Simulation summary

Q: What does RPBE on r2SCAN geometries give for palladium on the molybdenum sublattice at the γ_us configuration for (112) slip by 1/2[11-1] in Mo (space group #229) (remark: not checked against measurements)?
A: The ΔE_seg (site adjacent to the fault plane, nearest position, negative = segregation favored) is -0.961 eV.

Task: estimate the HSE06 result for polar orthorhombic Hf0.5Zr0.5O2 (space group 29) with cation-site Al at 18.8% and compensating O vacancies on 4.69% of the O sublattice (zero stress, single Hf13Zr13Al6O61 SQS, single domain, axis 1 ∥ long axis, axis 3 ∥ P (fluorite reference)) (remark: not checked against measurements).
Answer: stress-form piezoelectric constant (e33) -2.27 C/m2, stress-form piezoelectric constant (e31) -2.01 C/m2, stress-form piezoelectric constant (e32) -1.72 C/m2, stress-form piezoelectric constant (e15) -0.18 C/m2 and stress-form piezoelectric constant (e24) 0.52 C/m2

Q: What does PBEsol give for CoSi2 (space group #225) (fluorite lattice, pulled along [111], free to deform laterally and in shear)?
A: The true stress σ at a tensile strain of 12.5% is 16.9 GPa, the true stress σ at a tensile strain of 15% is 21.2 GPa, the true stress σ at a tensile strain of 17.5% is 25.0 GPa, the true stress σ at a tensile strain of 20% is 28.2 GPa and the true stress σ at a tensile strain of 22.5% is 30.7 GPa.

Q: What does r²SCAN give for an H atom (of a hydroxyl; nearest O at 0.969 and 2.43 Å; its O has Ga at 2.08 Å (which has 6 O), Ga at 2.09 Å (6 O), In at 2.26 Å (4 O)) at interstitial H (charge -1; as a hydroxyl; nearest metals Ga at 2.3 Å, Ga at 2.5 Å, In at 2.7 Å, Ga at 2.9 Å and In at 3.1 Å) in amorphous oxide of In and Ga in the atomic ratio 1:2 (remark: such values missed their lab check, which had only other elements; a learned potential made the glass; metals trap two of the electrons, and in HSE06 such forms are almost never as stable as charge +1)?
A: The ²H quadrupole coupling constant C_Q is 0.293 MHz and the electric-field-gradient (EFG) asymmetry η is 0.01.

Task: estimate the HSE06 on r2SCAN geometries result for a Ga atom (bonded to 4 O; 2.04 Å from the defect) at an O vacancy (charge 0; the missing O was bonded to 2 In, 1 Ga and 1 Zn; nearest metals In at 1.9 Å, Zn at 2.0 Å, Ga at 2.0 Å, In at 2.1 Å and Zn at 3.3 Å) in amorphous-phase InGaZnO4 (remark: such values missed their lab check; a learned potential made the glass).
Answer: ⁷¹Ga C_Q 16.7 MHz

Q: What does r2SCAN+rVV10 give for Au_5/1T-HfS2 (monolayer) (most stable isomer lying flat on the surface) (remark: the flat form isn't level)?
A: The smallest Au-Au separation within the cluster is 2.63 Å, the closest contact with a surface S atom is 2.35 Å, the Σq_Bader over the cluster atoms is 0.28 e, the net Hirshfeld spin moment of the cluster is 0.0 μ_B and the E_adh (vs. isolated cluster at its as-adsorbed geometry, positive if bound) is 2.59 eV.

Task: estimate the ωB97M(2)//PBE0-D3(BJ) result for the gas-phase reaction ZnMe(OiPr) → ZnMe + OiPr (remark: not checked against measurements).
Answer: bond dissociation enthalpy at 298 K 381.3 kJ mol⁻¹

Q: What does r2SCAN+rVV10//rev-vdW-DF2 give for the reaction Cu(CH3CH(CH2)CH3)* → Cu(CH3C(CH2)CH3)* + H* on Al-terminated θ-CuAl2(001) (remark: this method puts whole depositions too far uphill)?
A: The energy change of the surface reaction, each species adsorbed on its own is 0.14 eV.

Task: estimate the PBEsol on HSE06 geometries result for the model's 34 O atoms bonded to four La in the amorphous La2O3 in a stack of amorphous La2O3 on amorphous SiO2 (remark: atoms' shifts narrowly missed their lab check; one small model of the interface).
Answer: mean O 1s chemical shift (initial state) from the average binding energy in the bulk-like region of the amorphous La2O3 0.04 eV, lowest initial-state O 1s BE shift with respect to the average line position inside the a-La2O3 -0.26 eV and max initial-state ΔE_B(O 1s) relative to the average E_B inside the amorphous La2O3 0.43 eV

Q: What does r2SCAN+rVV10 give for the etch step (*Si)GeBr3 + H2O(g) → *SiH + GeBr3(OH)(g) (H2O breaking the last Ge-Si back bond) on Si(111) surface with each topmost Si atom bonded to one H atom (simulation cell of 1.15 nm²)?
A: The bond length d_Si–H in the product for the bond formed in the reaction is 1.50 Å.

Task: estimate the LDA result for Mg-substituted SrTiO3 perovskite (1 Mg replacing Ti, 1 O vacancy, 4-f.u. cell) (lowest-energy config. found, stress = 0, SG Pm, pseudocubic a ≤ b ≤ c, single domain, 0 K, const. strain) (remark: the same calculation in r2SCAN+rVV10 missed its lab check; the cell is polar, so this may be a frozen ferroelectric's response; omits the quantum motion that keeps real SrTiO3 non-polar).
Answer: differential permittivity along c averaged over fields from −1 to +1 MV/cm 121, induced polarization P_ind at E = 1 MV/cm (along c, stiffer polarity) 7.52 μC/cm2, energy-storage density W at E = 1 MV/cm (E ∥ c, stiffer polarity) 3.16 J/cm³, polarization change ΔP from 0 to 1 MV/cm along the softer of the ±c directions 13.65 μC/cm2 and ESD at 1 MV/cm (along c, softer polarity) 5.51 J/cm³

Q: What does r2SCAN+rVV10 give for the reaction Si-N + HF → Si-F + H-N of one molecule with one Si-N bond in amorphous hydrogenated silicon carbonitride (a-SiCN:H) containing 39 at.% hydrogen (Si36N22C28H54 model) (at one 1.77 Å bond picked for a low transition state, with the attacked Si bonded to 1 H and 3 N, and the leaving N to 1 H and 2 Si at angles of 114° and 126° to the bond) (remark: the glass is a bond-switching model; the highest of 2 saddles)?
A: The computed gamma-point energy gap of the simulation cell at the TS geometry is 4.09 eV.

Q: What does HSE06 give for interstitial Co in monoclinic HfO2 (space group P21/c) (charge +1, spin 1, about Ci symmetry, nucleus: O with 1 Co at 2.04 Å and 3 Hf at 2.11 to 2.15 Å, 2.04 Å from the atom with the most spin, mean of 2 alike)?
A: The isotropic hyperfine interaction with the oxygen-17 nucleus is -16.7 MHz, the ¹⁷O axial hyperfine parameter b with A∥ = a + 2b is -3.38 MHz, the ¹⁷O quadrupole coupling constant is 1.94 MHz, the EFG asymmetry (V_xx − V_yy)/V_zz is 0.71, the ∫(ρ↑ − ρ↓) dV over the atom's Voronoi cell is 0.026 electrons and the site-projected net spin of s character (PAW sphere) is 0.004 electrons.

Q: What does LDA give for SrZrO3 perovskite (film orientation (001), biaxial strain 0%, space group Pnma (No. 62)) (remark: not checked against measurements)?
A: The computed energy gap is 3.80 eV.

Q: What does ωB97M-V//r2SCAN+rVV10 give for the reaction [C2H3O2]* + AlMe3 → Me* + [C2H3O2]AlMe2* (AlMe3 = trimethylaluminium) at a full inhibitor layer of acetic acid (bound by AcOH + OH* → C2H3O2* + H2O; 5.4 per nm²), less one molecule per cell, on a-Al2O3 (7.2 OH/nm²) (A = 1.11 nm² per cell) (remark: not checked against measurements; a chelated product may be lower; one patch of a glass that a learned potential made; other bonds change too; the reference layer relaxed to a lower form; the slab has a lower form)?
A: The reaction energy from the separated reactants to the adsorbed products is -0.44 eV.

Q: What does PBE0-D3(BJ)//ωB97X-D3(BJ) give for gaseous Si(vinyl) (name: vinylsilicon) (remark: not checked against measurements)?
A: The vertical ionisation energy (VIE) is 7.12 eV, the adiabatic IE is 6.86 eV, the E(neutral) − E(anion) with both at the neutral equilibrium geometry is 1.14 eV, the adiabatic electron affinity (AEA) is 1.18 eV and the anion VDE is 1.21 eV.

Q: What does LAK + Landauer transport give for Si substituting for Mo at the asymmetric 60° grain boundary (-9 3 4)/(-5 -1 20) in C11b MoSi2 (3.32 antisite defects per nm², lowest-energy structure found) (remark: the same calculation in r2SCAN missed its lab check on pure metals' clean boundaries; includes any change in the boundary's own structure; a lower structure may exist; sensitive to the cell, as the crystal has few channels; may not be converged)?
A: The RA_doped − RA_clean is 11.2 fΩ m².

Task: estimate the PBEsol on r2SCAN geometries result for F on O's site (1.6 Å into the monoclinic HfO2(010) from the electrode's outer plane; nearest its centre are F at 0.0 Å, Ti at 2.0 Å and Hf at 2.0 Å) in a stack of metal-insulator-metal stack of monoclinic (010) HfO2 with (001) TiN electrodes and an additional oxygen dose of 7.5 × 10¹⁴ atoms/cm² (remark: atoms' shifts narrowly missed their lab check; one small model of the interface).
Answer: defect-induced initial-state Ti 2p core-level shift for one atom 2.0 Å from the defect center 0.08 eV, defect-induced initial-state Hf 4f core-level shift for one atom 2.0 Å from the defect center 0.37 eV, defect-induced initial-state O 1s core-level shift for one atom 2.5 Å from the defect center 0.16 eV, defect-induced initial-state O 1s core-level shift for one atom 2.6 Å from the defect center 0.04 eV, defect-induced initial-state N 1s core-level shift for one atom 2.6 Å from the defect center 0.08 eV and defect-induced initial-state O 1s core-level shift for one atom 2.7 Å from the defect center 0.03 eV

Q: What does r2SCAN+rVV10 give for wurtzite Zn0.67Mg0.33O with 2.08% uncompensated vacancies on the oxygen sublattice (fully relaxed Zn32Mg16O47 supercell, one special quasi-random structure)?
A: The density is 4.819 g/cm³, the effective IR-active phonon frequency for E ⊥ c is 432 cm^-1 and the effective polar-mode frequency along the c-axis is 403 cm^-1.

Task: estimate the r2SCAN+rVV10 result for RuO4 adsorbed on hydroxylated hexagonal La2O3(0001), with 10.0 OH per nm² (coverage 0.83 per nm², intact) (remark: not checked against measurements; one of several forms of this termination; the surface is metastable, as it has a lower form).
Answer: adsorption energy (negative if bound) -1.32 eV

Task: estimate the rev-vdW-DF2//r2SCAN+rVV10 result for the reaction [C6H6N]* + Ru(cymene)(chd) → [C6H6N]Ru(cymene)* + chd (Ru(cymene)(chd) = (1,3-cyclohexadiene)(p-cymene)ruthenium) at a full inhibitor layer of aniline (bound by aniline → C6H6N* + ½ H2; 1.9 per nm²), less one molecule per cell, on bare Ru(0001) (1.57 nm² cell) (remark: not checked against measurements).
Answer: reaction energy from the separated reactants to the adsorbed products -1.33 eV

Q: What does rev-vdW-DF2 give for alpha-Zn3P2 (remark: not checked against measurements)?
A: The E_f (from solid Zn and black phosphorus) is -0.19 eV atom⁻¹.

Task: estimate the rev-vdW-DF2//r2SCAN+rVV10 result for the reaction [C5H7O2]* + MoCp2H2 → H* + [C5H7O2]MoH(C5H5)2 (MoCp2H2 = bis(cyclopentadienyl)dihydridomolybdenum) at a full inhibitor layer of acetylacetone (enol) (bound by Hacac + NH2* → C5H7O2* + NH3; 3.4 per nm²), less one molecule per cell, on amorphous Si3N4 with 4.3 NH2 and 4.3 NH per nm² (1.16 nm² cell) (remark: not checked against measurements; its edge-sharing tetrahedra may be unusually reactive; one patch of a glass that a learned potential made; the slab has a lower form).
Answer: reaction energy from the separated reactants to the adsorbed products 0.11 eV

Q: What does rev-vdW-DF2 on r2SCAN+rVV10 geometries give for lone Na atom on a substrate-free pristine 1T-HfS2 single layer (remark: not checked against measurements; may not be converged)?
A: The permeation barrier across the sheet, referenced to the landing site is 4.86 eV.